Relaxed structures from a DFT study of interstitial O near the interface of amorphous HfO2 on amorphous InGaZn4O7

They can include metastable forms and reference structures, such as a clean host or a free molecule. Learned potentials proposed many of the starting structures, and made any amorphous part.

A periodic cell (Ga11Hf40In11O158Zn44, net moment 2 μB), relaxed in r2SCAN:
264
Lattice="11 0 0 0 11 0 0 0 26.5684" pbc="T T T"
O 4.343 8.629 0.116
O 10.958 7.072 0.546
O 2.957 6.444 0.627
O 7.769 2.143 0.678
In 1.54 2.501 0.839
O 9.738 9.412 0.907
Zn 0.129 10.773 1.04
Zn 7.319 7.029 1.125
O 6.638 8.861 1.066
Zn 5.808 1.913 1.306
O 6.123 5.489 1.317
O 1.907 9.985 1.3
O 5.277 0.091 1.46
O 1.317 4.463 1.462
Zn 2.824 8.332 1.467
In 7.969 10.259 1.789
O 10.886 1.624 1.931
Zn 4.362 5.919 1.977
Zn 3.39 0.029 2.087
Ga 9.116 2.268 2.077
Zn 10.144 7.828 2.208
O 2.658 1.799 2.452
O 5.427 3.155 2.664
O 8.839 3.957 2.658
Zn 6.904 4.357 2.713
O 8.423 7.083 2.734
Zn 5.459 8.96 2.742
O 4.107 7.667 2.862
O 8.542 0.798 3.035
Zn 1.43 5.114 3.24
O 3.447 5.307 3.622
O 0.102 6.489 3.648
Zn 0.923 1.76 3.693
O 6.936 9.758 3.715
In 3.698 3.135 3.776
O 10.165 9.141 3.921
O 4.122 10.344 3.851
In 9.054 5.616 4.121
Zn 5.786 0.199 4.423
O 1.685 3.484 4.412
Zn 9.701 0.044 4.462
O 7.097 4.819 4.624
O 2.172 8.297 4.565
Ga 3.543 6.922 4.66
Zn 8.209 8.716 4.713
Ga 0.369 7.98 4.753
O 1.596 0.288 4.975
O 5.005 1.994 5.046
O 10.469 1.68 5.104
Ga 2.837 9.961 5.097
Zn 6.367 3.297 5.479
O 5.055 7.349 5.645
O 8.268 7.102 5.696
Zn 1.084 4.613 5.947
O 10.067 4.926 5.866
Zn 6.51 6.096 6.074
O 8.767 10.306 6.073
Zn 9.621 3.046 6.214
O 2.42 6.068 6.235
Ga 0.986 1.327 6.421
O 5.948 10.832 6.415
O 0.085 7.918 6.567
O 7.767 2.395 6.726
Zn 5.35 8.934 6.724
Zn 4.565 1.26 6.782
Ga 7.638 0.485 6.937
O 5.352 4.492 6.859
O 3.334 9.457 6.852
O 0.57 3.044 7.06
In 9.487 6.536 7.335
Zn 10.172 9.569 7.298
O 2.744 1.14 7.378
Zn 3.717 5.28 7.508
Zn 2.013 7.684 7.511
O 0.073 0.269 7.663
O 7.647 5.485 7.993
O 6.355 8.328 8.324
In 6.576 3.639 8.411
Ga 2.634 10.502 8.398
O 5.208 2.021 8.483
O 7.696 0.274 8.746
O 9.398 8.4 8.727
Zn 0.671 3.908 8.791
O 10.711 5.598 8.765
O 3.506 6.907 8.824
O 1.492 9.093 8.817
O 2.639 4.18 8.927
Zn 3.262 2.34 9.159
Ga 0.222 0.953 9.369
Zn 4.625 8.392 9.409
Zn 5.732 0.556 9.611
In 6.74 6.469 9.584
O 4.175 10.278 9.556
O 2.009 0.791 9.833
O 10.633 2.603 9.82
In 7.71 9.354 9.781
O 5.357 4.91 10.029
In 10.953 8.965 10.252
Zn 8.28 1.358 10.413
O 7.362 3.116 10.407
O 10.109 10.897 10.358
In 3.313 5.537 10.455
Ga 10.278 5.949 10.488
O 6.044 8.016 10.827
O 8.423 6.138 10.887
O 4.051 2.115 11.018
O 6.892 0.001 11.083
O 0.522 7.157 11.093
Zn 5.56 3.354 11.342
In 3.314 0.005 11.492
O 8.929 8.886 11.487
Zn 8.415 4.274 11.616
O 10.42 4.569 11.73
Zn 10.768 2.63 11.762
O 1.583 9.826 11.936
O 2.288 4.622 12.085
O 3.703 6.917 12.096
Zn 2.054 7.985 12.172
Zn 9.441 10.634 12.221
O 9.083 1.603 12.287
Zn 2.738 2.688 12.383
Zn 8.293 7.41 12.536
Ga 5.171 7.972 12.528
O 4.697 9.755 12.574
Zn 6.374 10.792 12.925
O 1.013 1.855 12.985
Zn 0.589 5.459 13.061
O 5.145 4.024 13.153
O 3.712 0.962 13.448
O 6.53 7.054 13.408
O 8.183 4.126 13.552
Zn 3.495 5.142 13.607
Zn 1.05 10.893 13.682
O 6.54 1.623 13.78
Ga 8.266 2.292 13.838
O 1.388 7.142 13.784
O 9.532 6.705 13.885
O 10.207 9.998 13.876
Zn 6.483 5.108 13.953
Zn 10.75 8.15 14.313
O 7.145 9.607 14.288
O 2.955 3.232 14.397
O 10.94 4.307 14.645
Zn 4.072 10.284 14.58
Hf 4.804 2.247 14.665
O 4.508 8.244 14.747
O 2.177 9.76 14.895
Hf 1.14 2.725 14.986
O 9.303 1.549 15.168
Hf 9.282 5.295 15.332
O 3.115 5.786 15.427
Hf 2.577 7.744 15.422
Hf 8.734 10.345 15.361
Hf 6.491 7.867 15.518
O 0.969 0.895 15.619
O 7.253 5.92 15.597
O 4.766 0.707 16.019
O 5.109 3.788 16.023
O 8.454 8.377 16.126
O 8.205 3.797 16.226
O 0.638 7.981 16.161
O 7.543 0.473 16.56
O 10.238 10.037 16.625
O 1.846 3.337 16.821
Hf 1.301 10.3 16.863
O 5.371 6.571 17.025
O 5.865 9.108 17.023
Hf 3.402 4.65 17.094
O 9.815 6.057 17.126
Hf 8.751 2.091 17.182
O 2.892 8.783 17.207
Hf 6.598 4.732 17.355
Hf 10.083 8.067 17.456
Hf 5.842 0.069 17.661
O 10.256 3.535 18.042
O 1.933 0.711 18.099
Hf 4.461 7.933 18.202
O 10.128 1.059 18.321
O 7.235 2.833 18.288
O 2.976 6.223 18.318
Hf 0.906 2.321 18.525
O 4.888 4.259 18.492
O 7.679 5.802 18.737
O 0.314 9.421 18.654
O 7.47 0.234 19.035
O 8.762 8.672 18.951
O 4.723 9.886 18.989
O 5.106 1.489 19.225
Hf 9.559 5.111 19.171
O 2.309 3.791 19.252
O 0.306 6.869 19.34
Hf 9.365 10.614 19.585
O 5.648 7.434 19.843
Hf 4.183 3.235 20.082
Hf 1.854 5.683 20.075
Hf 7.193 1.971 20.242
Hf 7.663 7.703 20.317
O 8.635 3.618 20.352
Hf 1.065 8.773 20.369
O 0.607 1.994 20.528
O 2.775 7.587 20.609
O 2.405 10.307 20.594
Hf 4.37 10.97 20.585
O 10.933 4.679 20.722
O 8.944 1.124 20.873
O 8.962 6.394 20.946
O 5.922 3.393 21.095
O 10.879 10.352 21.068
O 3.336 1.67 21.186
O 3.604 5.012 21.18
O 8.354 9.548 21.335
O 6.165 0.56 21.488
Hf 9.982 2.745 21.581
Hf 4.703 7.408 21.678
Hf 1.58 0.72 21.838
O 4.738 9.465 21.935
O 10.959 7.992 22.058
O 6.722 8.008 22.177
O 1.421 5.943 22.288
Hf 10.243 5.913 22.451
O 5.789 5.893 22.635
Hf 6.67 10.068 22.74
O 7.967 2.599 22.763
O 1.768 3.243 22.932
Hf 6.544 4.061 22.929
Hf 9.912 9.918 22.902
O 10.847 1.146 22.964
O 1.599 9.735 23.045
Hf 2.969 4.691 23.119
O 10.355 3.963 23.186
O 3.577 7.277 23.36
O 8.313 5.492 23.48
Hf 1.54 7.713 23.454
O 4.637 3.478 23.578
O 8.309 10.953 23.635
O 2.387 0.981 23.788
O 8.842 8.306 23.803
Hf 7.127 7.107 24.103
O 5.812 0.682 24.387
Hf 0.588 2.48 24.476
O 10.962 6.73 24.454
O 6.107 8.935 24.524
Hf 4.063 1.873 24.788
Zn 9.154 4.146 24.833
O 2.457 5.667 24.833
O 10.778 9.696 24.797
Hf 7.778 1.511 24.887
O 7.158 3.589 24.947
O 9.598 2.151 25.07
Hf 1.854 10.421 25.058
O 5.612 6.155 25.249
O 2.134 8.388 25.28
Hf 3.889 7.15 25.473
O 2.416 2.922 25.562
O 10.988 4.104 25.722
Hf 9.863 8.1 25.672
O 3.697 0.048 25.764
O 8.17 7.037 25.931
O 0.821 0.898 26.027
Hf 5.557 10.139 26.148
Zn 5.929 4.464 26.228
O 5.023 2.763 26.321
O 7.525 0.093 26.388
Hf 1.102 5.621 26.4

A periodic cell (Ga11Hf40In11O158Zn44, charge +2), relaxed in r2SCAN:
264
Lattice="11 0 0 0 11 0 0 0 26.5684" pbc="T T T"
O 4.359 8.591 0.228
O 10.968 7.104 0.55
O 2.95 6.467 0.686
In 1.433 2.487 0.871
O 9.724 9.461 0.856
O 6.742 8.86 0.96
Zn 0.147 10.777 1.031
Zn 7.384 7.031 1.12
O 6.189 5.494 1.309
Zn 5.953 1.734 1.427
O 1.873 9.967 1.405
O 1.275 4.455 1.484
Zn 2.825 8.337 1.529
O 5.18 10.948 1.526
In 7.98 10.405 1.613
Zn 4.439 5.983 1.98
O 10.867 1.515 2.053
Zn 3.327 0.038 2.152
Zn 10.186 7.885 2.192
O 7.805 1.362 2.282
O 2.628 1.828 2.475
O 5.345 3.215 2.458
Zn 5.531 9.065 2.562
O 8.87 4.061 2.68
Zn 6.902 4.293 2.702
Ga 9.292 2.299 2.774
O 8.447 7.207 2.77
O 4.215 7.747 2.908
Zn 1.477 5.139 3.237
O 3.468 5.364 3.611
O 0.12 6.477 3.648
O 7.044 9.902 3.593
Zn 0.991 1.805 3.732
In 3.741 3.179 3.729
O 10.258 9.143 3.908
O 3.997 10.539 3.992
In 9.041 5.671 4.116
Zn 5.793 0.204 4.378
O 1.722 3.491 4.445
O 9.949 1.84 4.52
Zn 8.231 8.697 4.529
O 7.07 4.85 4.602
Ga 3.6 6.982 4.648
O 2.187 8.327 4.56
Zn 10.162 10.908 4.733
Ga 0.405 7.924 4.769
O 5.059 2.044 4.994
O 1.278 0.267 5.091
Ga 2.746 9.998 5.163
Zn 6.399 3.33 5.503
O 8.272 7.155 5.67
O 5.057 7.353 5.718
Zn 1.055 4.668 5.915
O 10.053 4.937 5.856
Zn 9.578 3.041 6.108
Zn 6.529 6.113 6.098
O 8.89 10.333 6.094
O 2.407 6.078 6.235
O 6.013 10.83 6.375
Ga 1.193 1.338 6.635
O 0.099 7.907 6.575
Zn 4.689 1.301 6.75
O 7.782 2.393 6.729
Zn 5.373 8.962 6.741
Ga 7.703 0.474 6.927
O 0.475 2.985 6.927
O 5.36 4.48 6.872
O 3.306 9.466 6.877
In 9.472 6.551 7.33
O 2.868 1.113 7.376
Zn 10.226 9.546 7.379
Zn 3.721 5.285 7.481
Zn 2.001 7.658 7.544
O 0.083 0.306 7.69
O 7.628 5.514 7.97
O 6.362 8.334 8.348
In 6.59 3.646 8.43
O 5.233 2.01 8.497
Ga 2.679 10.453 8.451
O 7.714 0.26 8.741
Zn 0.652 3.877 8.72
O 10.699 5.563 8.735
O 3.492 6.896 8.831
O 9.415 8.373 8.754
O 1.454 9.098 8.817
O 2.618 4.144 8.874
Zn 3.326 2.354 9.2
Ga 0.241 0.924 9.43
Zn 4.644 8.351 9.438
Zn 5.769 0.526 9.595
In 6.747 6.459 9.609
O 4.207 10.246 9.585
O 2.051 0.78 9.808
O 10.68 2.595 9.813
In 7.73 9.339 9.797
O 5.351 4.894 10.022
In 10.961 8.936 10.311
Zn 8.284 1.355 10.423
O 7.378 3.118 10.411
In 3.293 5.513 10.438
O 10.116 10.873 10.38
Ga 10.293 5.915 10.468
O 8.439 6.124 10.883
O 6.05 8.001 10.858
O 4.072 2.102 11.047
O 0.559 7.106 11.077
O 6.914 10.984 11.083
Zn 5.586 3.358 11.361
O 8.95 8.867 11.507
In 3.332 10.988 11.501
Zn 8.424 4.271 11.643
O 10.426 4.555 11.731
Zn 10.778 2.631 11.768
O 1.6 9.8 11.923
O 2.298 4.593 12.069
O 3.718 6.89 12.102
Zn 2.071 7.958 12.182
Zn 9.434 10.629 12.242
O 9.093 1.6 12.292
Zn 2.755 2.675 12.401
Zn 8.307 7.386 12.553
Ga 5.176 7.952 12.568
O 4.725 9.757 12.592
Zn 6.416 10.783 12.931
O 1.028 1.836 12.975
Zn 0.57 5.458 13.071
O 5.157 4.016 13.16
O 6.546 7.034 13.43
O 3.693 0.933 13.46
O 8.193 4.115 13.572
Zn 3.51 5.15 13.577
Zn 1.064 10.876 13.685
O 6.551 1.618 13.774
O 1.392 7.128 13.79
Ga 8.285 2.282 13.86
O 9.553 6.676 13.892
O 10.225 9.987 13.881
Zn 6.494 5.09 13.984
Zn 10.751 8.137 14.325
O 7.173 9.594 14.285
O 2.97 3.207 14.389
O 10.949 4.287 14.647
Zn 4.091 10.26 14.574
Hf 4.828 2.249 14.676
O 4.517 8.24 14.731
O 2.196 9.733 14.881
Hf 1.143 2.702 14.984
O 9.332 1.543 15.184
Hf 9.298 5.273 15.353
O 3.139 5.771 15.4
Hf 2.578 7.724 15.433
Hf 8.753 10.347 15.362
Hf 6.516 7.855 15.533
O 0.998 0.866 15.602
O 7.278 5.908 15.621
O 4.771 0.683 15.999
O 5.136 3.771 16.019
O 8.475 8.368 16.125
O 8.219 3.775 16.246
O 0.646 7.976 16.17
O 7.534 0.485 16.526
O 10.249 10.033 16.633
O 1.853 3.325 16.811
Hf 1.319 10.297 16.873
O 5.375 6.576 17.016
O 5.879 9.109 17.015
Hf 3.412 4.642 17.075
O 9.833 6.05 17.148
Hf 8.742 2.071 17.223
O 2.901 8.793 17.201
Hf 6.614 4.729 17.374
Hf 10.087 8.067 17.463
Hf 5.857 0.069 17.65
O 1.954 0.716 18.093
O 10.265 3.524 18.078
Hf 4.459 7.931 18.201
O 10.171 1.053 18.314
O 7.265 2.88 18.34
O 2.967 6.219 18.27
Hf 0.927 2.328 18.53
O 4.889 4.261 18.478
O 7.687 5.821 18.749
O 0.305 9.435 18.675
O 8.752 8.694 18.934
O 7.53 0.302 18.99
O 4.748 9.886 18.975
O 5.112 1.498 19.212
Hf 9.561 5.109 19.178
O 2.323 3.794 19.25
O 0.336 6.892 19.373
Hf 9.395 10.618 19.572
O 5.661 7.43 19.826
Hf 4.196 3.236 20.072
Hf 1.895 5.693 20.061
Hf 7.215 1.982 20.295
Hf 7.672 7.699 20.294
O 8.641 3.656 20.414
Hf 1.07 8.759 20.373
O 2.824 7.619 20.52
O 2.406 10.305 20.546
O 0.634 2.005 20.55
Hf 4.37 10.98 20.553
O 10.964 4.676 20.735
O 8.992 1.122 20.869
O 9.027 6.429 20.894
O 5.917 3.423 21.095
O 3.644 5.07 21.128
O 10.894 10.359 21.104
O 3.334 1.667 21.185
O 8.357 9.538 21.33
O 6.193 0.504 21.418
Hf 10.003 2.734 21.588
Hf 4.697 7.44 21.64
Hf 1.596 0.682 21.818
O 4.72 9.469 21.919
O 10.936 8.023 22.104
O 6.72 7.972 22.162
O 1.464 6.02 22.27
Hf 10.313 5.914 22.373
O 7.882 2.536 22.707
O 5.666 5.883 22.672
Hf 6.62 10.052 22.728
Hf 6.64 4.103 22.895
Hf 9.829 9.92 22.884
O 10.908 1.247 23.003
O 1.723 9.755 23.028
O 1.988 3.458 23.071
Hf 3.248 4.901 23.139
O 10.394 3.945 23.22
O 8.312 5.555 23.337
O 3.548 7.231 23.34
Hf 1.516 7.746 23.494
O 8.266 10.986 23.623
O 4.772 3.51 23.671
O 2.393 1.066 23.778
O 8.746 8.376 23.865
Hf 7.084 7.084 24.111
O 5.737 0.571 24.168
Hf 0.799 2.595 24.405
O 10.946 6.715 24.476
O 5.95 8.825 24.513
O 10.825 9.637 24.72
Hf 7.496 1.525 24.787
Hf 4.095 1.899 24.809
Zn 9.239 4.381 24.823
O 7.4 3.691 24.949
O 2.489 5.687 24.895
O 9.586 2.08 25.016
Hf 1.859 10.46 25.013
O 5.585 6.096 25.272
O 2.194 8.441 25.289
Hf 3.909 7.177 25.503
O 3.694 0.046 25.741
O 2.57 2.896 25.714
O 0.034 4.061 25.732
Hf 9.842 8.095 25.655
O 8.214 6.9 25.895
O 0.815 0.933 26.012
Hf 5.518 10.096 26.105
O 5.562 2.432 26.164
Zn 6.057 4.397 26.24
O 7.278 0.142 26.284
O 9.096 1.93 26.259
Hf 1.124 5.638 26.436

A periodic cell (Ga11Hf40In11O158Zn44, charge +1, net moment 1 μB), relaxed in r2SCAN:
264
Lattice="11 0 0 0 11 0 0 0 26.5684" pbc="T T T"
O 4.351 8.613 0.239
O 10.961 7.094 0.547
O 2.944 6.468 0.696
O 9.726 9.453 0.846
In 1.433 2.461 0.882
O 6.781 8.849 0.898
Zn 7.402 7.008 1.091
Zn 0.17 10.742 1.063
O 6.19 5.497 1.305
Zn 5.942 1.734 1.426
O 1.27 4.432 1.493
O 1.865 9.941 1.506
O 5.19 10.932 1.529
Zn 2.832 8.325 1.56
In 7.976 10.412 1.582
Zn 4.442 5.965 1.98
O 10.857 1.497 2.057
Zn 3.342 0.02 2.177
Zn 10.191 7.876 2.191
O 7.799 1.355 2.289
O 5.328 3.22 2.443
O 2.623 1.81 2.486
Zn 5.558 9.032 2.501
O 8.871 4.05 2.682
Zn 6.894 4.288 2.697
Ga 9.287 2.29 2.78
O 8.45 7.194 2.762
O 4.24 7.734 2.914
Zn 1.478 5.125 3.244
O 3.463 5.357 3.615
O 7.048 9.879 3.565
Zn 0.987 1.79 3.739
In 3.744 3.164 3.73
O 0.121 6.463 3.65
O 10.261 9.13 3.904
O 3.991 10.543 4.02
In 9.036 5.655 4.114
Zn 5.8 0.174 4.368
O 9.948 1.831 4.524
O 1.724 3.476 4.452
Zn 8.228 8.662 4.485
O 7.064 4.845 4.6
Ga 3.607 6.975 4.645
O 2.19 8.313 4.559
Zn 10.152 10.894 4.734
Ga 0.405 7.912 4.77
O 5.067 2.03 4.991
O 1.266 0.252 5.1
Ga 2.737 9.986 5.172
Zn 6.393 3.327 5.501
O 8.279 7.148 5.662
O 5.049 7.339 5.733
Zn 1.054 4.656 5.92
O 10.051 4.926 5.858
Zn 9.573 3.031 6.112
Zn 6.529 6.107 6.096
O 8.89 10.333 6.101
O 2.398 6.068 6.241
O 6.014 10.815 6.368
Ga 1.186 1.326 6.643
O 0.098 7.903 6.576
Zn 4.686 1.285 6.741
O 7.779 2.386 6.732
Zn 5.368 8.954 6.742
Ga 7.698 0.466 6.932
O 0.471 2.975 6.932
O 5.35 4.466 6.874
O 3.293 9.45 6.887
In 9.468 6.546 7.327
O 2.864 1.1 7.377
Zn 10.218 9.539 7.383
Zn 3.718 5.28 7.481
Zn 1.998 7.654 7.548
O 0.075 0.3 7.7
O 7.625 5.505 7.966
O 6.354 8.328 8.347
In 6.579 3.636 8.427
O 5.232 1.994 8.487
Ga 2.669 10.445 8.462
O 7.703 0.252 8.746
Zn 0.647 3.873 8.723
O 10.689 5.556 8.737
O 3.485 6.891 8.834
O 9.406 8.367 8.757
O 1.441 9.091 8.823
O 2.611 4.138 8.874
Zn 3.323 2.348 9.196
Ga 0.233 0.921 9.439
Zn 4.637 8.346 9.442
Zn 5.752 0.524 9.611
In 6.739 6.45 9.602
O 4.196 10.239 9.589
O 2.042 0.773 9.813
O 10.675 2.594 9.818
In 7.715 9.332 9.8
O 5.34 4.888 10.018
In 10.95 8.937 10.323
Zn 8.267 1.349 10.428
O 7.366 3.115 10.41
In 3.281 5.506 10.441
O 10.1 10.875 10.388
Ga 10.28 5.912 10.469
O 8.427 6.119 10.882
O 6.05 7.988 10.853
O 4.067 2.098 11.034
O 0.544 7.102 11.08
O 6.905 10.979 11.094
Zn 5.569 3.352 11.36
O 8.938 8.861 11.508
In 3.324 10.988 11.52
Zn 8.407 4.269 11.647
O 10.408 4.555 11.736
Zn 10.763 2.631 11.775
O 1.58 9.799 11.922
O 2.276 4.595 12.07
O 3.704 6.887 12.096
Zn 2.063 7.959 12.184
Zn 9.402 10.628 12.245
O 9.077 1.605 12.297
Zn 2.739 2.673 12.398
Zn 8.287 7.383 12.554
Ga 5.163 7.95 12.559
O 4.7 9.738 12.582
Zn 6.368 10.781 12.941
O 1.012 1.834 12.98
Zn 0.553 5.465 13.074
O 5.135 4.014 13.157
O 6.527 7.032 13.428
O 3.705 0.947 13.454
O 8.169 4.116 13.575
Zn 3.485 5.144 13.583
Zn 1.037 10.877 13.689
O 6.536 1.616 13.781
O 1.372 7.138 13.79
Ga 8.265 2.283 13.866
O 9.534 6.679 13.897
O 10.198 9.989 13.882
Zn 6.466 5.088 13.99
Zn 10.732 8.14 14.335
O 7.147 9.595 14.289
O 2.945 3.22 14.409
Zn 4.061 10.27 14.599
Hf 4.799 2.24 14.668
O 10.924 4.293 14.651
O 4.497 8.232 14.745
O 2.163 9.74 14.89
Hf 1.125 2.71 14.986
O 9.306 1.544 15.192
Hf 9.272 5.278 15.361
O 3.11 5.778 15.4
Hf 2.559 7.734 15.435
Hf 8.726 10.345 15.367
Hf 6.481 7.858 15.535
O 0.976 0.877 15.611
O 7.251 5.911 15.623
O 4.747 0.703 16.025
O 5.114 3.784 16.014
O 8.45 8.369 16.129
O 8.193 3.776 16.25
O 0.623 7.963 16.179
O 7.511 0.482 16.535
O 10.232 10.03 16.626
O 1.813 3.337 16.824
Hf 1.294 10.307 16.877
O 5.35 6.58 17.024
O 5.854 9.112 17.024
Hf 3.385 4.641 17.062
Hf 8.713 2.071 17.232
O 9.801 6.053 17.158
O 2.874 8.801 17.208
Hf 6.581 4.73 17.372
Hf 10.063 8.073 17.465
Hf 5.831 0.074 17.658
O 1.926 0.725 18.102
O 10.229 3.526 18.091
Hf 4.429 7.933 18.207
O 10.145 1.055 18.314
O 2.941 6.217 18.264
O 7.243 2.89 18.352
Hf 0.898 2.335 18.536
O 4.856 4.261 18.476
O 0.273 9.447 18.686
O 7.65 5.824 18.752
O 8.719 8.709 18.93
O 7.505 0.315 18.999
O 4.719 9.891 18.981
O 5.083 1.505 19.219
Hf 9.519 5.109 19.183
O 2.291 3.797 19.264
O 0.32 6.908 19.378
Hf 9.37 10.629 19.577
O 5.633 7.436 19.83
Hf 4.168 3.244 20.076
Hf 1.872 5.703 20.055
Hf 7.186 1.988 20.313
Hf 7.644 7.71 20.29
O 8.602 3.673 20.443
Hf 1.041 8.768 20.381
O 2.806 7.633 20.502
O 2.372 10.319 20.542
O 0.601 2.018 20.56
Hf 4.335 10.988 20.554
O 10.934 4.68 20.736
O 8.969 1.134 20.874
O 9.016 6.452 20.868
O 5.885 3.435 21.098
O 3.615 5.084 21.129
O 10.863 10.371 21.114
O 3.302 1.677 21.189
O 8.329 9.538 21.332
O 6.159 0.506 21.419
Hf 9.973 2.745 21.605
Hf 4.662 7.453 21.641
Hf 1.563 0.694 21.821
O 4.685 9.477 21.919
O 10.895 8.037 22.112
O 6.689 7.976 22.162
O 1.435 6.045 22.263
Hf 10.286 5.916 22.358
O 7.824 2.519 22.713
O 5.613 5.896 22.69
Hf 6.588 10.058 22.732
Hf 6.633 4.126 22.894
Hf 9.784 9.934 22.888
O 10.878 1.264 23.016
O 1.714 9.762 23.016
O 1.946 3.494 23.089
Hf 3.23 4.925 23.145
O 10.323 3.961 23.242
O 8.267 5.599 23.277
O 3.509 7.248 23.34
Hf 1.475 7.76 23.504
O 8.225 -0.001 23.605
O 4.743 3.525 23.671
O 2.364 1.088 23.774
O 8.686 8.408 23.908
Hf 7.042 7.088 24.106
O 5.706 0.58 24.167
Hf 0.751 2.628 24.407
O 10.906 6.717 24.467
O 5.909 8.835 24.509
O 10.815 9.612 24.698
Hf 7.458 1.568 24.77
Hf 4.069 1.92 24.813
O 7.373 3.743 24.921
Zn 9.188 4.569 24.891
O 2.462 5.709 24.901
Hf 1.843 10.476 24.993
O 9.56 1.944 25.094
O 5.558 6.127 25.283
O 2.174 8.463 25.294
Hf 3.884 7.207 25.514
O 3.67 0.057 25.741
O 2.53 2.913 25.717
O 10.986 4.084 25.727
Hf 9.818 8.087 25.654
O 8.256 6.771 25.858
O 0.808 0.912 26.037
Hf 5.512 10.122 26.098
O 5.538 2.429 26.154
Zn 6.041 4.407 26.235
O 7.282 0.174 26.261
O 9.027 2.166 26.293
Hf 1.117 5.622 26.453
